With r2SCAN+rVV10 with HSE06 band edges, we obtain for Fd-3m C(111) on Fm-3m MgO(100) an E_v(C) - E_v(MgO) of 2.06 eV and an E_c(C) - E_c(MgO) of 0.67 eV.
With HSE06 hybrid DFT, we obtain for Cu_i at the In0.5Al0.5As/InP(001) heterointerface (incorporated dose: 1.43x10^14 at/cm2) an interstitial site energy in the bulk-like region of InP, referenced to the main interfacial site of 0.01 eV, a ΔE (interface interstitial minus main interface site) of -0.04 eV and an interstitial site energy in the bulk-like region of In0.5Al0.5As, referenced to the main interfacial site of -0.03 eV.
Calculations on a Sn(100) coating on MgTiO3(0001) (ilmenite type) with r2SCAN+rVV10 yield a metal–substrate distance of 2.48 Å.
Calculations on a MgO(100)/Cu(111) junction with r2SCAN+rVV10 (remark: this method missed its lab check) yield a film ε_∞,zz (z along the surface normal) of 3.02.
With r2SCAN with HSE06 band edges, we obtain for TiNi on a diamond(110) substrate (remark: this method failed its lab check) an n-type Schottky barrier of 4.26 eV and a p-type Schottky barrier of 1.04 eV.
With r2SCAN meta-GGA, we obtain for Cd on an AlGaN2(0001) substrate an interface energy per unit area of 1.16 J/m2.
Calculations on a MoSi2(001)/SrNb4O6(001) junction with r2SCAN+rVV10 yield an interface separation energy of 1.23 J/m2, a shortest distance across the interface of 3.07 Å and a work function of MoSi2 minus that of SrNb4O6 of 2.77 eV.
With r2SCAN+rVV10 with HSE06 band edges, we obtain for monolayer GaS on IrTe2 (remark: this method failed a lab check: a barrier's change between two contacts, against spectra) an n-type Schottky barrier of 1.249 eV and a p-type Schottky barrier of 2.025 eV.